Simulation summary

At the GGA-PBE level, rhombohedral LaBaTe2 in R-3m, rhombohedral shows a volume per atom of 38 Å³/atom.

According to r²SCAN, tetragonal CuRb7F9 in P4/mmm, tetragonal (remark: the magnetic order is undecided) has a maximum on-site magnetic moment of 0.77 μ_B, a magnetic polarization J of 0.03 T, a magnitude of the spin polarisation of the Fermi-level density of states of 100 % and an energy by which FM order is favored over the best competing order of 0.0 meV per magnetic atom.

According to GGA-PBE, monoclinic Fe2Li3O8 in C2, monoclinic has a formation energy per atom of -1.3 eV atom⁻¹.

According to HSE, Na4TlBr5 in Immm has a theoretical minimum direct band gap of 3.81 eV.

At the r²SCAN level, orthorhombic Zn2BaGe2O7 in Cmcm, orthorhombic shows a density of 4.81 g/cm^3, an energy relative to the most stable decomposition products of 11 meV/atom and an E_coh of 4.78 eV atom⁻¹.

At the r²SCAN+rVV10 level, triclinic CrCaK2Cl6 in P-1, triclinic shows a theoretical minimum direct band gap of 1.41 eV.

At the r²SCAN level, hexagonal Mn12Th2P7 in P-6, hexagonal shows a volume per atom of 15 Å³/atom.

According to r²SCAN+rVV10, triclinic VHgO3 in P-1, triclinic has a density of 7.09 g/cm^3, an energy relative to the most stable decomposition products of -22 meV/atom and an E_coh of 4.76 eV atom⁻¹.

At the r²SCAN level, La2PtP2 in P63/mmc shows a theoretical bandgap energy of 0.0 eV.

According to r²SCAN, trigonal NiLa2H6 in P3m1, trigonal has a r2SCAN-calculated ε_inf of 8.12.

According to r²SCAN, Re2Ru5B13 in P3m1 has a formation energy per atom of -0.4 eV atom⁻¹.

At the evGW0 level, BaB2O4 in P21/c shows a theoretical bandgap energy of 8.8 eV. As measured, BaB2O4 (R3c) has a band gap of 6.2 eV (direct).

According to r²SCAN, tetragonal Ga2Ni2Y in I4/mmm, tetragonal has a volume per atom of 16 Å³/atom.

At the r²SCAN+rVV10 level, Na2CaBi2O5 in P1 shows a formation energy per atom of -1.8 eV atom⁻¹.

According to r²SCAN, orthorhombic SnPtCs2 in Cmcm, orthorhombic has a volume per atom of 44 Å³/atom.

At the r²SCANh level, monoclinic AlMgNaN2 in P2/m, monoclinic shows a volume per atom of 12 Å³/atom.